Simulation summary

a-InGaZnO4 at a low density of 5.53 g/cm³, O atom (bonded to 3 In and 1 Zn; to 2 In and 1 Zn without the defect; 3.01 Å from the defect) at an O vacancy holding two H (charge 0; as two H on metals; the missing O was bonded to 1 In, 1 Ga and 1 Zn; nearest metals Zn at 2.6 Å, In at 2.6 Å, Ga at 2.7 Å, Zn at 2.9 Å and Zn at 3.2 Å) by HSE06 on r2SCAN geometries (remark: such values missed their lab check; a learned potential made the glass) => oxygen-17 quadrupolar coupling C_Q -3.53 MHz